Calculated properties

r²SCAN gives PtN2 in Pa-3 (+1.6% biaxial strain in the (001) plane) an E(ε) − E(0) of 11.76 meV per atom and an average in-plane normal stress (+ tensile, − compressive) of 12.07 GPa.
r²SCAN predicts that Al4TeS5 in P1 has a theoretical density of 2.812 g cm⁻³, a mean NN distance of 2.285 Å, an a-axis length of 6.406 Å, a b lattice parameter of 6.620 Å, a cell length c of 6.644 Å and a mean Te–neighbor distance (2 nearest neighbors) of 2.512 Å.